Calculated properties

Ag2 Ge1 Si1 Ti2 (Pmn2₁), V_Ti× (7-fold site), 24-atom cell by DFT-PBEsol => average DOS within approximately ±0.4 eV of the Fermi level 0.659 states/eV per atom
HfZrSe2Te2 (P3m1), neutral Hf vacancy, 24-atom cell by DFT-PBE (remark: doubtful: the cell, or its vacuum, may be too small for this result) => average DOS within approximately ±0.4 eV of the Fermi level 0.272 states/eV per atom
β-elemental tin, Al_Sn, 6.25% Al by r²SCAN+rVV10 => average DOS within approximately ±0.4 eV of the Fermi level 0.458 states/eV per atom
niobium molybdenum sulfide NbMoS₄ (P6̄m2), Mo_Nb×, 24-atom cell by GFN1-xTB (tight binding) => average DOS within approximately ±0.4 eV of the Fermi level 0.389 states/eV per atom
WCu (P4/mmm), neutral H interstitial, 32-atom cell by vdW-DF-cx => average DOS within approximately ±0.4 eV of the Fermi level 0.652 states/eV per atom
C1 Si4 Sn3 (Pmm2) by DFT-PBEsol => average DOS within approximately ±0.4 eV of the Fermi level 0.138 states/eV per atom
tantalum tungsten nitride TaW₂N₃ (P6̄m2), Hᵢ×, 24-atom cell by DFT-PBEsol => average DOS within approximately ±0.4 eV of the Fermi level 0.453 states/eV per atom
barium yttrium copper oxide Ba₂YCu₃O₈ (P4/mmm), Eu_Ba, 1 in 4 by DFT-PBE => average DOS within approximately ±0.4 eV of the Fermi level 0.549 states/eV per atom, spin polarisation of the electronic states near the Fermi level 33.10 %, total spin magnetic moment of the cell 5.812 μ_B, maximum site-projected spin moment 6.127 μ_B
Ge2 S4 Se4 Si1 Sn1 (Pm), Sn_S× (next to 2 Ge and 1 Si), 24-atom cell by r²SCAN+D3(BJ) => average DOS within approximately ±0.4 eV of the Fermi level 0.209 states/eV per atom
tungsten titanium iridium oxide WTiIr₂O₈ (Immm) by DFT-PBEsol => average DOS within approximately ±0.4 eV of the Fermi level 0.337 states/eV per atom
PtCo2Si6 (Immm), neutral Co vacancy, 36-atom cell by DFT-PBE => average DOS within approximately ±0.4 eV of the Fermi level 0.254 states/eV per atom
Fe-Ni compound FeNi (Pm3̄m) by DFT (LDA) => average DOS within approximately ±0.4 eV of the Fermi level 1.536 states/eV per atom, spin polarisation of the electronic states near the Fermi level -77.40 %, maximum site-projected spin moment 2.702 μ_B; vs measured: Fe0.5Ni0.5 (alloy, Fm-3m): ordered moment = 2.54 μB (single crystal, for Fe, 300 K, disordered, neutron scattering)
trisilver arsenide (P6₃/mmc) by DFT (LDA) => average DOS within approximately ±0.4 eV of the Fermi level 0.315 states/eV per atom
rhombohedral nickel(II) selenide by DFT-PBEsol => average DOS within approximately ±0.4 eV of the Fermi level 0.535 states/eV per atom
hafnium titanium nitride HfTi₆N₇ (I4/mmm), S_N (site 3 of 4), 7.14% S by r²SCAN+rVV10 => average DOS within approximately ±0.4 eV of the Fermi level 0.373 states/eV per atom
C1 N1 Nb1 Zr1 (R3m), B_C, 25% B by DFT-PBEsol => average DOS within approximately ±0.4 eV of the Fermi level 0.325 states/eV per atom